crystal  symmetry  system  theory  DOS near E_F (about ±0.4 eV) [states/eV per atom]
tetragonal CN₃NbTaW₂  P4mm  -  GGA-PBEsol  0.370
trigonal HfN₃Ti₂  P-3m1  neutral vacant N site (next to 3 Hf and 3 Ti), 24-atom simulation cell  GGA-PBE  0.421
CoRh2CuAl8  Cmmm  -  GGA-PBEsol  0.404
monoclinic C₃HfN₃Nb₃Ti₂  Cm  -  PW91  0.324